Calculations on Pd<sub>5</sub>Cu<sub>4</sub> (I4/mmm, no. 139) (+2% biaxial strain parallel to (100)) with r²SCAN yield a density of states within about 0.2 eV of the Fermi level of 0.689 states/eV per atom, an energy relative to the unstrained cell of 8.280 meV/atom and a mean in-plane stress, positive in tension of 4.847 GPa.

With HSE06, we obtain for D03-ordered triiron aluminide (uniaxial strain ∥ [111]: -2.4%) (remark: doubtful: the cells may be in different spin or electronic states, so their differences needn't come from the stated change) a density of states within about 0.2 eV of the Fermi level of 0.384 states/eV per atom, a spin polarisation near the Fermi level of -37.16 %, a largest spin moment on one atom of 2.994 μB, an energy relative to the unstrained cell of -5.736 meV/atom and a uniaxial stress, positive in tension of -0.475 GPa. As measured, unstrained Fe3Al (D03, Fm-3m) has an ordered moment of 1.46 μB (for Fe, Fe1 site).